When an interstitial P atom (P_i) in diamond-cubic Ge [Fd-3m, #227] (charge state -1) is calculated with HSE06 hybrid DFT (remark: rough, as its electronic state depends on the k-points; rough, as an atom is too loosely held to be harmonic), the on-site force constant of P (softest direction) is 1.5 eV/Å², the on-site force constant of P (intermediate direction) is 10.5 eV/Å² and the on-site force constant of P (stiffest direction) is 21.9 eV/Å².